Calculations on the etch step (*Ge)(*GeH)2GeH + Br2(g) → (*GeH)2GeHBr + *GeBr (Br2 breaking the Ge-Ge back bond) on Ge(110) with a single hydrogen atom chemisorbed on each first-layer germanium atom (simulation box with 1.36 nm² in-plane area) with r²SCAN+rVV10 yield a change in zero-point energy from the separated reactants to the product of 0.03 eV.
With r²SCAN+rVV10, we obtain for the reaction Br* + H* → HBr(g) (recombinative desorption) at two neighbouring top atoms (Si-Br and Si-H) on (111)-oriented Si with an otherwise H-saturated surface (simulation box cross-sectional area: 1.15 nm2) a ZPVE correction to the reaction energy to the separated products of -0.08 eV.